DFT results

With r²SCAN+rVV10, we obtain for single Fe atom on freestanding 1T-SnS2 monolayer with one S vacancy in the top S layer (at its deepest site) a Δz from the sheet mid-plane (positive upward) of -0.90 Å, a Fe Bader charge of 0.55 e, a Fe magnetic moment (Hirshfeld) of 2.04 Bohr magnetons, a total spin moment M_tot of 2 Bohr magnetons, a shortest Fe–S interatomic distance of 2.26 Å and a shortest Fe–Sn interatomic distance of 2.49 Å.
With rev-vdW-DF2, we obtain for solid Al(C2H6Te)Cl3 (C2H6Te has SMILES C[Te]C) (molecular crystal, space group Pbcm, 4 formula units per primitive cell) (remark: this method missed its lab check on differences between like compounds) a zero-point contribution to ΔH_sub of -3.7 kJ/mol.